[DFT-r2SCAN] a-In-Zn-O (In:Zn = 1:5) containing an O_i defect, charge 0, as a peroxide ion, with O bonded to In at 2.13 Å, In at 2.44 Å, and O bonded to Zn at 1.97 Å, Zn at 2.07 Å, In at 2.22 Å (remark: a learned potential made the glass): oxygen–oxygen bond length = 1.506 Å, ω_max of the defect (harmonic, host fixed) = 842 cm^-1, mean Bader atomic charge Q_B of the specified O atoms = -0.71 e
[ωB97M-V/SMD//B3LYP-D4 with no outer waters and a literature proton hydration energy] the aqueous equilibrium [NbO(C2O4)(OH)(H2O)2] ⇌ [NbO(C2O4)(OH)2(H2O)]⁻ + H⁺, ligand, in any protonation state: oxalate (remark: this method missed its lab check; the method's mean absolute error on like measurements is 4.1 log units): pKa value at 25 °C = -4.4, standard Gibbs energy of reaction (Δ_rG°) at 25 °C = -24.9 kJ/mol
[r²SCAN-D4//ωB97X-D3(BJ)] gaseous RhCl3⁺, quartet, cation of: rhodium trichloride (remark: a ground state's spin is unsure): electronic energy difference E(doublet) − E(quartet) = 0.28 eV
[HSE06-D3(BJ)//r²SCAN+rVV10] SiOCH, modeled as methylated amorphous SiO2 with 2.8 Si-CH3 and 1.4 OH per nm², reaction [C2H3O2]* + Ru(EtCp)(dmpd) → dmpd* + [C2H3O2]Ru(EtCp) (Ru(EtCp)(dmpd) = (2,4-dimethylpentadienyl)(ethylcyclopentadienyl)ruthenium) at a full inhibitor layer of acetic acid (bound by AcOH + OH* → C2H3O2* + H2O; 0.7 per nm²), surface cell area 1.45 nm² (remark: not checked against measurements; one patch of a glass that a learned potential made; the slab may have a lower form): reaction energy from the separated reactants to the adsorbed products = 0.60 eV, net reaction energy with reactants and products at infinite separation = 1.94 eV
[r²SCAN+rVV10] tetragonal (P42/nmc) Hf0.5Zr0.5O2 co-doped with Al on 6.25% and Gd on 6.25% of the cation sites, with compensating vacancies on 3.12% of the O sites, zero pressure, one Hf14Zr14Al2Gd2O62 SQS (remark: the tetragonal cell is distorted, and is tetragonal only on average): average effective coordination number of Gd = 7.1, mean bond distance of Gd to its bonded neighbours = 2.349 Å, average effective coordination number of O = 3.3, mean bond distance of O to its bonded neighbours = 2.120 Å
[transition-state theory on optB88-vdW//r²SCAN+rVV10] clean (111) facet of Cu, reaction MeSH → CH3S* + H* (by C-H scission; MeSH = methanethiol), 0.88 nm² supercell, gas pressure 10 Pa (remark: r2SCAN+rVV10 missed its lab check on sticking probabilities; assumes that the H is carried off; with estimated vibrations): log10(net TOF / s⁻¹) at 150 °C, without competing reactions = -8.7, log10(net TOF / s⁻¹) at 250 °C, without competing reactions = -6.8, log10(net TOF / s⁻¹) at 350 °C, without competing reactions = -5.4, log10(net TOF / s⁻¹) at 450 °C, without competing reactions = -4.4
[PBEsol on rescaled r²SCAN geometries] cubic Al (aluminum) (#225), brittle cleavage along a (111) sheet of Ir solutes occupying Al lattice sites, 3.63 Ir atoms/nm² (1 per 4 primitive surface cells), charge-neutral supercell, cleaved between atomic layers 2.30 Å apart (remark: not checked against measurements): change in work of separation per Ir solute atom vs. the undoped crystal, without surface relaxation = 0.69 eV, σ_max of the rigid traction–separation curve (estimated at the r²SCAN peak position) = 15.6 GPa, relative shift of the maximum traction from the pure-crystal value, estimated at the opening of maximum traction in r2SCAN = 28.4 %
[r²SCAN+rVV10] Ag/1T-SnS2 monolayer with one upper-face S monovacancy (one Ag atom, no substrate), adsorption geometry, approach from the underside: Q_B(Ag) = 0.41 e, Hirshfeld moment on Ag = 0.01 μ_B, total magnetic moment = 1 μ_B, minimum Ag–S distance = 2.37 Å, minimum Ag–Sn distance = 2.89 Å
[transition-state theory on optB88-vdW//r²SCAN+rVV10] dimerized (100) face of Si0.5Ge0.5 (2×1 reconstruction, every dimer atom singly H-terminated), reaction BuSH → SBu* + H* (by S-H scission, opening one of the surface's Si-Ge bonds; BuSH = butanethiol), 1.22 nm² supercell, gas pressure 10 Pa (remark: r2SCAN+rVV10 missed its lab check on sticking probabilities; a higher saddle may lie on the way; one random arrangement of the alloy; the saddle covers only part of the step): Arrhenius E_a of the reaction from the adsorbed state at 250 °C = 1.02 eV, base-10 logarithm of the unimolecular rate constant from the adsorbed state in s⁻¹ at 250 °C = 1.6, log10 of the back-reaction rate constant in s⁻¹ at 250 °C = -0.6, log10 of the site-normalised forward rate (s⁻¹) at 250 °C, reverse step neglected = -6.7
[rev-vdW-DF2] interstitial O atom beneath the CoSi2(111) surface with Si termination, 2.0 O atoms/nm², lowest-energy site within 2.58 Å below the surface: height of the oxygen atom over the uppermost atoms of the pristine surface = -2.40 Å, shortest O–Si distance = 1.68 Å, shortest O–Co distance = 1.88 Å, Bader effective charge of O = -1.54 e
[PBE0-D3(BJ)/SMD//B3LYP-D4] B-O bond-breaking reaction in wet etching of borosilicate glass (modeled as a B(OH)2-OSi(OH)3 cluster) by aqueous H3PO4, with 2 extra explicit water molecules and 1 M etchant, via an associative route (remark: this method missed its lab check): complexation free energy at 25 °C (reactant complex minus separated reactants) = 6.1 kJ/mol, Gibbs free energy of the first transition state (B-O bond formation) relative to the separated reactants at 25 °C = 30.4 kJ/mol, Gibbs free energy of the first intermediate (adduct) relative to the separated reactants at 25 °C = 21.2 kJ/mol, Gibbs free energy of the second intermediate (adduct) relative to the separated reactants at 25 °C = 41.1 kJ/mol, ΔG(TS3, B–O cleavage) vs. separated reactants at 25 °C = 52.3 kJ/mol, relative free energy of the product complex (PC) at 25 °C, with the sum of the isolated reactants set to zero = 24.7 kJ/mol
[r²SCAN+rVV10] free-standing (111) slab of polar orthorhombic (Pca21) Hf0.5Zr0.5O2 with 5 cation layers, polar axis along c, alternating Hf and Zr planes, 5 H2O adsorbed per 45 Å² surface cell on each side (remark: not checked against measurements): mean metal–ligand bond distance ⟨d⟩ in metal layer 1 numbered from the positive polar face = 2.129 Å, mean metal–ligand bond distance ⟨d⟩ in metal layer 2 numbered from the positive polar face = 2.130 Å, mean metal–ligand bond distance ⟨d⟩ in metal layer 3 numbered from the positive polar face = 2.130 Å, mean metal–ligand bond distance ⟨d⟩ in metal layer 4 numbered from the positive polar face = 2.129 Å, mean metal–ligand bond distance ⟨d⟩ in metal layer 5 numbered from the positive polar face = 2.135 Å
[DFT-r2SCAN] a-InGaZnO4 model prepared by cooling at 270 K/ps, O atom (bonded to 2 In and 1 Ga; 3.56 Å from the defect) at interstitial H (charge -1; as a hydroxyl; nearest metals Zn at 2.6 Å, In at 2.6 Å, In at 2.7 Å, Ga at 3.0 Å and In at 3.4 Å) (remark: such values missed their lab check; a learned potential made the glass; metals trap two of the electrons, and in HSE06 such forms are almost never as stable as charge +1): oxygen-17 quadrupolar coupling C_Q = 5.58 MHz, electric-field-gradient (EFG) asymmetry η = 0.39
[ωB97M-V//ωB97X-D3(BJ)] reaction SeHI(g) + e⁻ → SeH(g) + I⁻(g) (remark: not checked against measurements): thermochemical reaction threshold ΔE(0 K) = -1.33 eV
[LAK on r²SCAN geometries] amorphous 3:1:1 indium-gallium-zinc oxide, O atom (bonded to 2 In and 1 Ga; 2.88 Å from the defect) at an O vacancy holding two H (charge +2; as one H on metal and a hydroxyl; the missing O was bonded to 2 In and 2 Zn; nearest metals In at 2.0 Å, Zn at 2.2 Å, In at 2.4 Å, Zn at 2.7 Å and Zn at 3.1 Å) (remark: such values missed their lab check; a learned potential made the glass): oxygen-17 quadrupolar coupling C_Q = 3.97 MHz
[transition-state theory on r²SCAN-D4//PBE0-D3(BJ)] gas-phase reaction ZnH2 + NH3 → ZnH(NH2) + H2 (remark: not checked against measurements; the barrier from the reactants' complex may be much higher): log10 of the pseudo-first-order rate coefficient (s⁻¹) at 200 °C under 100 Pa of the co-reactant = -5.1, log10 of the pseudo-first-order rate coefficient (s⁻¹) at 300 °C under 100 Pa of the co-reactant = -3.4, log10 of the pseudo-first-order rate coefficient (s⁻¹) at 400 °C under 100 Pa of the co-reactant = -2.2
[HISS] O2 interstitial in amorphous Ga2O3, cavity-adjacent position occupied in the 0 charge state by spin-triplet O2, both O atoms uncoordinated by metal (remark: a learned potential made the glass; not checked against measurements, and a related check on crystals missed; one site in one model): effective U of the defect = -0.04 eV
[r²SCAN on HSE06 geometries] AlN (aluminum nitride), germanium substitutional on nitrogen, charge +1, spin 1, about Cs symmetry, nucleus: Al with 4 N at 1.86 to 2.28 Å and 1 Ge at 2.42 Å, 2.42 Å from the atom with the most spin: ²⁷Al C_Q = 14.8 MHz, atomic spin population (Voronoi partitioning) = 0.102 electrons
[r²SCAN+rVV10] otherwise H-covered Si(001)-2×1 with rebonded SB steps, reaction SiH3CH3(g) → SiH2CH3* + H* (dissociative adsorption) at the two atoms of the upper terrace's last dimer (bare Si and bare Si), 4.73 nm² cell: R(Si-Si) in the transition-state geometry, new bond = 2.94 Å, d(H–Si) at the TS (bond formed) = 1.61 Å, TS bond length of the Si–H bond that is cleaved = 1.68 Å, lower bound on the imaginary vibrational wavenumber of the transition state = 120 cm^-1
[r²SCAN+rVV10] free-standing (111) slab of polar orthorhombic (Pca21) ZrO2 with 3 cation layers, polar axis [001], H2O-covered surfaces (4 H2O/46 Å² each) (remark: not checked against measurements): Bader charge averaged over H2O species bonded to 1 cation at the surface with negative bound charge = 0.00 e
[DFT-r2SCAN] indium zinc oxide (amorphous, 1 In per 3 Zn), Zn atom (neighbours O at 1.94, 1.96, 1.98 and 2.02 Å; nearest metal Zn at 2.92 Å), defect-free, melt-quenched sample 2 (remark: not checked against measurements; a learned potential made the glass): initial-state Zn 1s core-level binding energy shift relative to the Zn average in the defect-free film = 0.09 eV
[LC-ωPBE-D3(BJ)/SMD//B3LYP-D4] the aqueous oxidation of the Si-Si bond of SiH(SiH3)2-SiH3 (a cluster model of silicon) by HO2⁻, 3 further explicit waters, etchant at 1 mol/L, multistep oxidation (remark: this method missed its lab check): ΔG‡(25 °C, largest rise from reactants or any earlier minimum) = 62.6 kJ/mol, log10 k (Eyring, per bond, k in s⁻¹, 25 °C, 1 M etchant) = 1.8
[DD-r²SCAN] 4H-SiC (P63mc), Be on C's site, on the quasi-cubic site of C, net spin 1 μB at charge -1 and 0 μB at charge -2 (remark: the same atoms are lower as another defect; such values missed their lab check): vertical emission energy for radiative capture of an electron by the defect in charge state -1 = 0.67 eV, optical ionization energy (vertical) for electron detrapping from charge -2 = 1.52 eV, vertical emission energy for radiative hole capture at charge state -2 = 1.98 eV, E_abs for hole photoemission to the valence band from q = -1 (vertical) = 2.83 eV
[HSE06 (partly with r²SCAN force constants) + T-matrix and Boltzmann transport] GaAs (gallium(III) arsenide), carbon substitutional on gallium, defects of charge -1 at 1 × 10²⁰ cm⁻³, no scattering by free electrons or holes (remark: the same calculation in r2SCAN missed its lab check on dopants that give free carriers; the defect's scattering is probably a little low; from a small supercell, whose images affect the defect strongly; the force constants are rough): average defect scattering rate of 0.5 THz phonons from the force-constant difference alone = 0.12 ns⁻¹, average defect scattering rate of 1 THz phonons from the force-constant difference alone = 2.6 ns⁻¹, average defect scattering rate of 1.5 THz phonons from the force-constant difference alone = 23 ns⁻¹, average defect scattering rate of 2 THz phonons from the force-constant difference alone = 64 ns⁻¹, average defect scattering rate of 3 THz phonons from the force-constant difference alone = 23 ns⁻¹, average defect scattering rate of 4 THz phonons from the force-constant difference alone = 65 ns⁻¹